## gaseous Rh(EtCp)(cod), cod: 1,5-cyclooctadiene
ωB97X-D3(BJ) results
dipole moment: 0.41 D

## niobium at the coincidence-lattice interface of rhodium (111) with the titanium-terminated (111) face of TiN, one solute atom per 1.00 nm², with TiN strained -0.4% and -0.4% to fit a 16:13 surface-cell match at 13.9° rotation
DFT-r2SCAN results
remark: not checked against measurements; an idealized interface, with no sites tried inside the TiN; the conductor would break within itself first
free-surface segregation energy of a substitutional solute in rhodium, segregated to the Rh fracture surface (negative if bound): -0.32 eV